DFT results

We ran HSEsol on Th3SbAs3 (P2_13, no. 198) and found that its theoretical energy gap is 0.29 eV. We ran hybrid DFT (HSE06) on ReZnCl6 (P-31c, no. 163) and found that its theoretical energy gap is 2.82 eV.